When the (010) surface plane of Hg3SeTe2 (space group Imm2) (13.6 Å film) is calculated with hybrid DFT (HSE06), the calculated band gap is 0.8 eV.
When Hf2Ta2Se2TeS5 (space group Cm) is calculated with r2SCAN+rVV10, the mean distance from Te to its 3 nearest neighbours is 2.828 Å and the mean distance from S to its 3 nearest neighbours is 2.504 Å.